At the DFT (LDA) level, the (110) face of WGeSi (space group No. 107) (4.6 Å thin film) shows a density of states within about 0.2 eV of the Fermi level of 0.897 states/eV per atom.

At the DFT-PBE level, the (100) face of VCoAg (space group No. 44) (4.4 Å thin film) (remark: doubtful) shows a density of states within about 0.2 eV of the Fermi level of 1.284 states/eV per atom.